1. La8RuIrPd2 [P2/m]: r²SCAN theoretical band gap 0.00 eV